According to the study of doping limits (r2SCAN, against HSE06's band edges), LuRhO3 (Pnma) has an n-type doping limit below the conduction band minimum of 0.76 eV and a p-type Fermi-level pinning energy above the valence-band maximum of -1.06 eV.
According to the study of doping limits (r2SCAN, against HSE06's band edges), Sm<sub>2</sub>Zr<sub>2</sub>O<sub>7</sub> (samarium zirconium oxide) (Fd-3m, no. 227) has an n-type doping limit below the conduction band minimum of 0.71 eV and a p-type Fermi-level pinning energy above the valence-band maximum of 1.30 eV.
According to the study of doping limits (r2SCAN, against HSE06's band edges), Sr<sub>4</sub>Zr<sub>4</sub>O<sub>11</sub> (strontium zirconium oxide) (Pm, no. 6) has an n-type doping limit below the conduction band minimum of 0.09 eV and a p-type Fermi-level pinning energy above the valence-band maximum of 0.20 eV.
According to the study of doping limits (r2SCAN, against HSE06's band edges), In<sub>5</sub>As<sub>4</sub>P (P2<sub>1</sub>, no. 4) has an n-type doping limit below the conduction band minimum of -1.16 eV and a p-type Fermi-level pinning energy above the valence-band maximum of -0.64 eV.